Simulation summary

1. Ti3Pt4Sb4 (titanium platinum antimonide) (I-42m): HSE06+SOC intrinsic thermopower at 600 K 174 μV K⁻¹, intrinsic thermopower at 900 K 108 μV K⁻¹
2. silver metagermanate (P2_12_12_1): r2SCAN+SOC (remark: The undoped crystal's own electrons and holes change the coefficient by 10 μV/K or more up to 10¹⁹ per cm³ at 600 K and up to 10²⁰ at 900 K, and the second set's often at heavier doping and lower temperature too. Those values, of which some even have their sign reversed, hang on the gap, and on giving electrons and holes the same relaxation time. r2SCAN usually makes a gap too narrow. HSE06 gives these bands a gap of 1.29 eV) intrinsic Seebeck coefficient along the b axis at 300 K -149 μV K⁻¹
3. MoNiP2 (molybdenum nickel phosphide) (P6_3/mmc): r2SCAN+SOC (remark: The undoped crystal's own electrons and holes change the coefficient by 10 μV/K or more up to 10²¹ per cm³ at 300 K, up to 10²¹ at 600 K and up to 10²¹ at 900 K, and the second set's often at heavier doping and lower temperature too. Those values, of which some even have their sign reversed, hang on the overlap, and on giving electrons and holes the same relaxation time. r2SCAN can close a real gap. HSE06 gives these bands no gap) undoped a-axis Seebeck coefficient at 300 K -5 μV K⁻¹, Seebeck coefficient along c at zero doping and T = 300 K 7 μV K⁻¹
4. Sb4S3 (R-3m): HSE06+SOC Seebeck coefficient along c at zero doping and T = 300 K 13 μV K⁻¹, Seebeck coefficient along c at zero doping and T = 600 K -4 μV K⁻¹, Seebeck coefficient along c at zero doping and T = 900 K -41 μV K⁻¹
5. bismuth oxysulfide (Pnnm): HSE06+SOC intrinsic thermopower at 600 K -623 μV K⁻¹
6. 2H-LiNbS2: HSE06+SOC intrinsic thermopower at 600 K -26 μV K⁻¹, intrinsic thermopower at 900 K -8 μV K⁻¹
7. ZrCuSiP (P4/nmm): HSE06+SOC undoped a-axis Seebeck coefficient at 300 K -5 μV K⁻¹, undoped a-axis Seebeck coefficient at 600 K -11 μV K⁻¹, Seebeck coefficient along c at zero doping and T = 300 K -1 μV K⁻¹
8. gallium(III) sulfide (R-3m): HSE06+SOC intrinsic thermopower at 600 K -453 μV K⁻¹, intrinsic thermopower at 900 K -311 μV K⁻¹